crystal; space group; functional; C–C nearest-neighbor distance [Å]; La–C nearest-neighbor distance [Å]; La–Sn nearest-neighbor distance [Å]
La3SnC; P-1, no. 2; r2SCAN; 1.40; 2.33; 3.43